First-principles data

## rhombohedral Co$_{4}$Ge$_{3}$Sb$_{6}$Se$_{3}$ (space group R$\bar{3}$)
r2SCAN+rVV10 results
bulk modulus: 92 GPa

## monoclinic hafnium oxide (space group C2/m)
r2SCAN meta-GGA results
bulk modulus: 183 GPa
lab value: HfO2 (PbCl2 type, Pnma): bulk modulus 340 GPa

## tetragonal LiNd$_{2}$I$_{3}$ (space group I4/mmm)
r2SCAN meta-GGA results
bulk modulus: 21 GPa

## trigonal MgZrCl$_{6}$ (space group P$\bar{3}$1c)
r2SCAN+rVV10 results
bulk modulus: 17 GPa